Simulation summary

When the $\mathrm{Te_{Si}}$-$\mathrm{Al_{Si}}$ complex in silicon (Si) (lowest-energy structure taken separately for each charge) is calculated with HSE, the Ω$_{rel}$ at q = 0 is 15.9 Å³, the dE_f/dε for biaxial strain in the (001) plane, tension positive, q = 0 is -122 meV/%, the dE_f/dε for uniaxial stress ∥ [110] (ε > 0 in tension, q = 0, min. over orientations) is -77 meV/% and the dE_f/dε for uniaxial stress ∥ [110] (ε > 0 in tension, q = 0, max. over orientations) is -38 meV/%.
We ran r2SCAN-D4//ωB97X-D3(BJ) on gaseous Y(allyl)3 (name: tris(allyl)yttrium) (remark: not checked against measurements) and found that its VIE is 6.93 eV, its adiabatic ionisation potential (AIP) is 6.89 eV, its electron affinity (adiabatic) is 0.47 eV and its vertical detachment energy (VDE) of the anion is 0.60 eV.
We ran LAK on r2SCAN geometries on an O atom (bonded to 3 Ga at 1.89 to 1.90 Å) in amorphous indium-gallium oxide (1:5 In:Ga) (no defects, quench #4) (remark: such values missed their lab check; a learned potential made the glass) and found that its C_Q(¹⁷O) is 4.51 MHz.
When an isolated Ag adatom on a 1T-ZrS$_2$ monolayer is calculated with r2SCAN+rVV10 (remark: may depend on the cell and k-mesh), the nearest S neighbor distance in the transition-state geometry of the most favorable hop is 2.43 Å, the z$_{TS}$ − z$_{top}$(clean) for the lowest-barrier hop is 1.48 Å, the Bader charge at the transition state of the lowest-barrier hop is 0.54 e and the absolute value of the Hirshfeld-projected spin moment on the adatom, easiest-hop TS is 0.00 μB.
We ran GGA-PBEsol on Ca at the Σ9 (114)[1-10] symmetric tilt grain boundary in bcc Mo (one solute atom per 0.84 nm²) (remark: only its sign in r2SCAN was checked against measurements) and found that its solute-induced change in the work of separation per solute atom in the Rice-Wang model, solute staying where cleavage leaves it (negative = embrittling) is -1.65 eV.
When the band of the bend of OH bonded to Si (the 2nd highest in wavenumber of 4 such; one mode per cell) at the reacting site after the step O-H* + Si(nPr)(OMe)3 → O-Si(nPr)(OMe)2* + MeOH on α-cristobalite SiO2(101) with 4.9 single silanols per nm² (1.6 nm² cell) is calculated with rev-vdW-DF2 (remark: not checked against measurements; the product may have lower forms), the infrared intensity I$_⊥$ (per cell, field perpendicular to the surface plane) is 2.3 km/mol.
We ran HSE06 on r2SCAN geometries on an In atom (neighbours O at 2.07, 2.15, 2.17, 2.17 and 2.24 Å; nearest metal Zn at 2.85 Å; 4.38 Å from the defect) at an O vacancy with one H 2.0 Å away (charge 0; as H on metal; the missing O was bonded to 2 In and 2 Zn; the metals nearest to the vacant site are Zn at 1.9 Å, In at 2.0 Å, In at 2.2 Å, Zn at 3.0 Å and Zn at 3.3 Å) in amorphous indium-zinc oxide (1:2 In:Zn) (remark: not checked against measurements; a learned potential made the glass; it may ionize in a larger cell; this method's Ga and In couplings were 30 to 70% too small in two measured radicals; the isotropic part lacks core polarization; this form is never the stable one in HSE06) and found that its ¹¹⁵In isotropic hyperfine coupling constant is 34.2 MHz, its weakest principal hyperfine coupling to the indium-115 nucleus is 33.1 MHz, its second-strongest principal hyperfine coupling to the indium-115 nucleus is 33.3 MHz and its ¹¹⁵In hyperfine interaction along the principal axis of strongest coupling is 36.2 MHz.
When SiH$_3$Cl* dissociation to SiH$_2$Cl* + H* on the (111) face of Si-terminated NiSi$_2$ carrying 5.2 CH$_2$CHCH$_2$ per nm² (cell cross-section 1.15 nm^2) is calculated with optB88-vdW//rev-vdW-DF2 (remark: not checked against measurements; the surface itself rearranges; the layer has a lower arrangement that the search missed; the search may have missed a lower arrangement of the layer), the energy of reaction with all species adsorbed separately is -0.59 eV.
When diffusion of the pair of substitutional W and a vacancy on Al sites along the (211) twin boundary in θ-CuAl2 is calculated with r²SCAN (remark: not checked against measurements), the energy of the defect at the boundary minus that of the same defect in bulk CuAl$_2$ is -0.91 eV.
When Mn on Si's site in Si2N2O (Cmc21) (charge 0, spin 3/2, about C1 symmetry, nucleus: Si with 1 O at 1.62 Å and 3 N at 1.70 to 1.73 Å, 3.02 Å from the atom with the most spin) is calculated with DD-PBE0 on HSE06 geometries (remark: the isotropic part lacks core polarization), the isotropic ²⁹Si hyperfine parameter A$_{iso}$ is -6.46 MHz and the axial spin-dipolar term b of the ²⁹Si A-tensor (A∥ = a$_{iso}$ + 2b) is -0.74 MHz.
When substitutional Cl on the O site in amorphous In-Ga-O (In:Ga = 1:2) (on a threefold-coordinated O site with Ga neighbors at 1.86, 1.87 and 2.06 Å in the pristine host) is calculated with r²SCAN (remark: a learned potential made the glass; not checked against measurements; one site in one model; includes a lasting rearrangement of the glass), the Fermi level, counted upwards from the conduction band minimum, at which the ion takes two electrons and parts into a neutral O vacancy and a distant ion (charge +1) is 1.02 eV.
When a $\mathrm{Ti_{Hf}}$ center in polar orthorhombic hafnium oxide (Pca2$_1$, orthorhombic) (charge +2, spin 1, about C1 symmetry, nucleus: Hf with 7 O at 2.09 to 2.21 Å, 2.17 Å from the atom with the most spin) is calculated with DD-PBE0 on HSE06 geometries (remark: hardly checked against measurements for such a metal; a lower, rearranged state exists; the electron may be partly the host's own; the isotropic part lacks core polarization), the isotropic hyperfine coupling constant of ¹⁷⁷Hf is -9.50 MHz and the ¹⁷⁷Hf anisotropic hyperfine parameter b (A∥ = a + 2b) is -0.38 MHz.
When H interstitial near the o-Hf$_{0.5}$Zr$_{0.5}$O$_2$(100)/a-Al$_2$O$_3$ interface (depth of 3.6 Å in amorphous Al$_2$O$_3$ from interface 1, 1 O neighbor(s) in charge state +1, 2 Al neighbor(s) in charge state -1) is calculated with r²SCAN (remark: one site in one model; includes a wider rearrangement of the stack; the same calculation in HSE06 missed its lab check), the (+1/-1) charge transition level above the VBM of orthorhombic Hf$_{0.5}$Zr$_{0.5}$O$_2$ is 3.20 eV.
We ran r2SCAN+rVV10 on the reaction F* + SiF3* → SiF4 (ligand's removal by a reducing agent's fragment; following SiF4 → SiF3* + F*; the grafted Si is bonded to one Co of the surface) on clean (0001) surface of Co (periodic surface cell, 0.84 nm²) and found that its TS distance between the Si and F atoms that become bonded is 1.73 Å, its TS bond length of the Si–Co bond that is cleaved is 2.70 Å, its TS bond length r(F–Co), shortest of 3 bonds broken in the reaction is 2.15 Å, its TS bond length r(F–Co), longest of 3 bonds broken in the reaction is 2.76 Å and its lower bound on the imaginary frequency of the transition state is 30 cm^-1.
When the second transition state in the aqueous cleavage of the Si-O bond of Si(CH3)(OH)2-OSiH3 (a cluster model of a low-k organosilicate) by water (2 further explicit waters, in pure water, associative path; at this point: H transfer) is calculated with B3LYP-D4/C-PCM, the Si–O distance to the leaving group is 1.798 Å and the magnitude of the imaginary frequency ν‡ is 200 cm^-1.
When the $\mathrm{H_{i}}$-$\mathrm{V_{O}}$ complex in theta-alumina (charge 0, spin 1/2, on the O site with 3 Al at a mean 1.79 Å, about Cs symmetry, nucleus: Al with 1 H at 1.72 Å and 5 O at 1.85 to 2.01 Å, 3.37 Å from the atom with the most spin) is calculated with HSE (remark: this charge is never the stable one; the isotropic part lacks core polarization), the ²⁷Al isotropic hyperfine coupling constant is 238 MHz and the ²⁷Al anisotropic hyperfine constant b (A∥ = a + 2b) is 14.0 MHz.
When an O atom (bonded to 1 Ga and 2 Zn at 1.83 to 1.96 Å) in amorphous gallium-zinc oxide (1:2 Ga:Zn) (no defects, quench #3) is calculated with LAK on r2SCAN geometries (remark: such values missed their lab check; a learned potential made the glass), the C_Q(¹⁷O) is 4.09 MHz.
We ran transition-state theory on rev-vdW-DF2//r2SCAN+rVV10 on the reaction SiF4(g) → SiF3* + F* (dissociative adsorption) at the two atoms of one dimer (bare Si and bare Si) on otherwise H-passivated 3C-SiC(001)-2×1 (periodic surface cell, 1.52 nm²) (remark: r2SCAN+rVV10 missed its lab check on barriers) and found that its log10 of the number of barrier crossings per second per free site from the gas at 1 Torr, 1100 °C is 2.2, its log10 of the number of barrier crossings per second per free site from the gas at 1 Torr, 1350 °C is 2.3 and its log10 of the number of barrier crossings per second per free site from the gas at 1 Torr, 1600 °C is 2.4.
When the band of the antisymmetric W-O stretch of O bonded to Mo and two W (one mode per cell) at the reacting site after the step MoO2Cl2 → MoO2Cl* + Cl* on bare tungsten (110) substrate (supercell cross-section 1.1 nm²) is calculated with r2SCAN+rVV10 (remark: such values missed their lab check in r2SCAN+rVV10; the product may have lower forms), the harmonic wavenumber is 320 cm^-1.
When loss of the hmds ligand from gas-phase InCl$_2$(hmds) to give InCl$_2$ (hmds: bis(trimethylsilyl)amido) is calculated with ωB97M-V//ωB97X-D3(BJ) (remark: not checked against measurements), the dissociation energy at 0 K is 3.36 eV.
We ran RPBE on r2SCAN geometries on manganese impurity atoms dissolved in Mo$_3$Al (Pm-3n, cubic) (Δμ$_i$ ≤ 0 and vacancy E$_f$ ≥ 0 as the only bounds on the rich limits, no limits from other compounds) (remark: the same calculation in r2SCAN missed its lab check; this route is in doubt) and found that its equilibrium E$_a$ for Mo-vacancy-assisted diffusion from the ground-state site, Mo-rich is 6.06 eV and its equilibrium activation energy for diffusion by the Mo vacancy mechanism, relative to its most stable site (Al-rich limit) is 5.53 eV.
When the fourth transition state in the aqueous cleavage of the Si-N bond of SiF3-NHSiH3 (a cluster model of silicon nitride) by HF2⁻ (6 further explicit waters, etchant at 1 mol/L, associative path; at this point: Si-F forms) is calculated with ωB97M-V/SMD//B3LYP-D4, the Wiberg index of the scissile Si–N bond to the leaving group is 0.50, the IAO partial charge of the central Si is 1.96 e, the IAO atomic charge on the departing N atom is -0.94 e and the Wiberg bond index of the forming Si–F bond is 0.11.
We ran HSE on the $\mathrm{S_{N}}$-$\mathrm{C_{N}}$ complex in aluminum nitride (AlN) (charge +1, spin 1/2, about Cs symmetry, nucleus: S with 4 Al at 2.21 to 2.30 Å, part of the defect, 2.96 Å from the atom with the most spin) and found that its ³³S NQCC is -4.05 MHz, its η is 0.02, its net spin within the atom's Voronoi cell is 0.074 electrons, its N$_s$↑ − N$_s$↓ in the atom's PAW sphere is 0.007 electrons, its PAW-sphere p spin population of the atom is 0.047 electrons and its d-orbital spin population in the atom's PAW sphere is 0.002 electrons.
When an ordered monolayer of the phosphonic acid C18H39O3P (R-PO(OH)2 → RPO3H* + ½ H2, R = octadecyl) on adsorbate-free Rh(111) surface is calculated with r2SCAN+rVV10 on rev-vdW-DF2 geometries (remark: this kind of calculation missed its lab check), the most favourable monolayer density in terms of energy per molecule (of 3.22, 4.02 and 4.6) is 4.02 molecules/nm².
We ran DD-r2SCAN on the $\mathrm{H_{i}}$-$\mathrm{Li_{Ga}}$ complex in gallium nitride (GaN) (lowest-energy structure taken separately for each charge) (remark: not checked against measurements) and found that its Ω$_{rel}$ at q = 0 is 4.9 Å³, its dE_f/dε for biaxial strain in the (001) plane, tension positive, q = 0 is -89 meV/%, its dE_f/dε for uniaxial stress ∥ [100] (ε > 0 in tension, q = 0, min. over orientations) is -52 meV/% and its dE_f/dε for uniaxial stress ∥ [100] (ε > 0 in tension, q = 0, max. over orientations) is -19 meV/%.
When the $\mathrm{H_{i}}$-$\mathrm{Ta_{Zr}}$ complex in monoclinic zirconia (P2$_1$/c, monoclinic) (charge +1, spin 1/2, about C1 symmetry, nucleus: H with 1 O at 0.98 Å and 1 Ta at 2.36 Å, part of the defect, 2.36 Å from the atom with the most spin) is calculated with DD-PBE0 on HSE06 geometries (remark: this charge is never the stable one), the ¹H isotropic hyperfine coupling constant is 19.6 MHz, the ¹H dipolar hyperfine coupling T (A∥ = a$_{iso}$ + 2T) is 4.55 MHz and the net spin within the atom's Voronoi cell is 0.020 electrons.
When perovskite BaZrO$_3$ with 1 Ba replaced by Cd in a supercell of 8 formula units (stress-relaxed, Pm phase) is calculated with r2SCAN+rVV10 (remark: not checked against measurements), the mean bond distance around Ba is 2.900 Å, the minimum first-shell bond length R$_{min}$ of Ba is 2.688 Å, the effective coordination number of Ba is 10.8, the maximum displacement of barium atoms from their ideal sites is 0.10 Å, the mean bond distance around Cd is 2.399 Å and the minimum first-shell bond length R$_{min}$ of Cd is 2.305 Å.
When an In atom (with a share of the trapped electrons; neighbours O at 2.08, 2.18 and 2.32 Å; H at 2.19 Å; nearest metal In at 2.90 Å; 1.64 Å from the defect) at an O vacancy holding one H (charge -1; as H on metal; the missing O was bonded to 4 In; nearest metals In at 1.6 Å, In at 2.0 Å, In at 2.3 Å, In at 2.7 Å and In at 3.8 Å) in amorphous InGaZnO_x (In/Ga/Zn molar ratio 4/1/1) is calculated with LAK ΔSCF on r2SCAN geometries (remark: not checked against measurements; a learned potential made the glass; it may ionize in a larger cell; metals trap two of the electrons, and in HSE06 such forms are almost never as stable as charge +1; without the cell's charged background, about 0.2 eV higher per unit of positive charge), the E$_B$(In 3d) − ⟨E$_B$(In 3d, defect-free film)⟩ is -0.21 eV.
We ran r2SCAN on HSE06 geometries on S on P's site next to a vacancy of P in zinc-blende InP (F-43m) (charge +1, spin 1/2, about C1 symmetry, nucleus: P with 4 In at 2.55 to 2.57 Å, 2.57 Å from the atom with the most spin) (remark: this charge is never the stable one; the isotropic part lacks core polarization) and found that its isotropic hfcc a(³¹P) is 122 MHz and its dipolar ³¹P hyperfine coupling T (A∥ = A$_{iso}$ + 2T) is 18.0 MHz.
We ran HISS on N replacing O, plus added H, near the interface of an amorphous Al$_2$O$_3$ layer on amorphous In$_3$GaZn$_2$O$_8$ (6.9 Å deep in a-In$_3$GaZn$_2$O$_8$, measured from interface 1) (remark: one site in one model; a metastable level in HSE06; its depth differs with its charge; the same calculation in HSE06 missed its lab check) and found that its E$_t$ − E$_v$ (+2/+1), a-In$_3$GaZn$_2$O$_8$ is 2.07 eV.
When an O atom (bonded to 2 In and 1 Ga; 3.48 Å from the defect) at an O vacancy (charge 0; the missing O was bonded to 2 Ga and 1 Zn; nearest metals Ga at 1.5 Å, Ga at 1.6 Å, Zn at 2.2 Å, Zn at 3.6 Å and Zn at 3.6 Å) in amorphous InGaZnO_x (In/Ga/Zn molar ratio 1/4/1) is calculated with r²SCAN (remark: not checked against measurements; a learned potential made the glass; with the core hole its sign may differ), the O 1s XPS binding energy shift (initial-state approximation) referenced to the mean of all O sites in the defect-free film is 0.29 eV and the ΔE$_B$(O 1s, initial state) with respect to the same site in the defect-free cell is 0.06 eV.
We ran RPBE//rev-vdW-DF2 on the reaction AlH(CH3)2* + CuI* → AlH(CH3)2I* + Cu* on Al/Cu-terminated η2-CuAl(001) (axes b < c < a) (remark: this method puts whole depositions too far uphill) and found that its energy of reaction with all species adsorbed separately is 0.39 eV.